{"compound": "Ru3CuAl4", "space_group": "P4/mmm", "method": "AM05", "density of states N(E) averaged over approximately EF ± 0.2 eV [states/eV per atom]": 0.355}
{"compound": "CSi3", "space_group": "P-4m2", "method": "SCAN", "density of states N(E) averaged over approximately EF ± 0.2 eV [states/eV per atom]": 0.083}
{"compound": "intermetallic BaMgZn2", "space_group": "Fm-3m", "method": "DFT-LDA", "density of states N(E) averaged over approximately EF ± 0.2 eV [states/eV per atom]": 0.686, "⟨vF⟩ [10⁵ m/s]": 4.063}
{"compound": "WC-type BRu", "system": "+2% biaxial strain in the (10-10) plane", "method": "DFT (PBEsol)", "density of states N(E) averaged over approximately EF ± 0.2 eV [states/eV per atom]": 0.276, "⟨vF⟩ [10⁵ m/s]": 6.566, "strain energy [meV atom⁻¹]": 16.98, "⟨σ∥⟩ (tension positive) [GPa]": 13.22}